Calculated properties

r²SCAN+rVV10 predicts that an MFM capacitor at V = 0 (film: Pca21 Hf0.5Zr0.5O2 (001), both electrodes: Mo (110)) (8 cation planes thick, ordered alloy, bcc Mo strained to fit the film, abrupt single-domain model, polarization counted from cubic fluorite, with Pt in place of the metal of the electrode's first plane at its top interface, polarized away from the top interface, at the interface that the polarization points away from) (remark: not checked against measurements; an electrode reconstructed) has an areal density of contacts from the film's Hf to the electrode's Pt of 8.8 per nm², a shortest length of contacts from the film's Hf to the electrode's Pt of 3.28 Å and a mean length of contacts from the film's Hf to the electrode's Pt of 3.54 Å.